Simulation summary

With PBE0, we obtain for Zn3CdSi4As8 (C2) (remark: doubtful: it includes the strain energy of another functional's geometry) a mixing enthalpy with respect to I-42d ZnSiAs2 and I-42d CdSiAs2 of 8.486 meV/atom.